First-principles data

| Formula | Case | Functional | B–Si separation averaged over 3 neighbours of the defect's boron atom (64-site supercell, single-k-point sampling) [Å] | Total magnetic moment (spin contribution) [Bohr magnetons] |
|---|---|---|---|---|
| diamond cubic elemental silicon | B_{Si}–Zn_{Si} pair, trigonal C_3v center, charge q = -1 | DFT (r2SCAN) | 2.039 | 0 |